DFT results

We ran r²SCAN on a single titanium impurity atom in MoPt<sub>3</sub>Si<sub>4</sub> [Pnma, no. 62] and found that its enthalpy of solution of Ti substituting for Mo is -1.24 eV, its solution energy of Ti on the Mo site at saturation is 0.58 eV and its volume change per Ti atom substituting for Mo is 1.0 Å³.